Simulation summary

Cd2SbI in I-42d, #122
functional: DFT (PBEsol)
second-order elastic constant C44: 11.88 GPa
max. Γ phonon freq. (computed cell): 196.6 cm⁻¹
Voigt-Reuss-Hill Poisson ratio ν_VRH: 0.360
longitudinal wave speed c_L in a polycrystal: 2.720 km/s
polycrystalline shear wave velocity: 1.271 km/s
elastic-constant Debye temperature T_D: 128.3 K

TiMoTaSe6 in P3m1, #156
functional: r²SCAN+rVV10
volume per atom: 21.5 Å³ per atom